DFT results

InGaZnO4 (amorphous, low density, 5.24 g/cm³), O atom (bonded to 1 In and 2 Ga; 2.97 Å from the defect) at an O vacancy holding two H (charge +2; as one H on metal and a hydroxyl; the missing O was bonded to 2 Ga and 1 Zn; nearest metals Ga at 1.7 Å, Ga at 1.9 Å, In at 4.0 Å, Ga at 4.0 Å and Zn at 4.2 Å)
functional: r2SCAN
remark: not checked against measurements; a learned potential made the glass; without the cell's charged background, about 0.2 eV higher per unit of positive charge; with the core hole its sign may differ
ΔEB(O 1s, initial state) with respect to the pristine-film O average: 0.24 eV
defect-induced initial-state shift in the O 1s binding energy of the same atom: 0.29 eV